DFT results

Calculations on Cl on O's site next to Mg on Zr's site in monoclinic ZrO2 (space group P21/c) (charge -2, spin 1/2, on the O site with 3 Zr at a mean 2.09 Å, about C1 symmetry, nucleus: Zr with 6 O at 2.12 to 2.29 Å and 1 Cl at 2.48 Å, with the most spin) with DD-PBE0 on HSE06 geometries (remark: not checked against measurements) yield a quadrupole coupling eQVzz/h of ⁹¹Zr of -17.1 MHz.

With r2SCAN on HSE06 geometries, we obtain for the silicon-oxygen pair (Si_{Hf}–O_{i}) in HfZrO4 (space group Pc) (polar orthorhombic phase, Hf and Zr in alternate (001) planes, charge +1, spin 1/2, about C1 symmetry, nucleus: Zr with 7 O at 2.03 to 2.31 Å, 2.91 Å from the atom with the most spin) (remark: this charge is never the stable one) a quadrupole coupling eQVzz/h of ⁹¹Zr of -43.4 MHz and a net spin on the atom (in its Voronoi cell) of 0.001 electrons.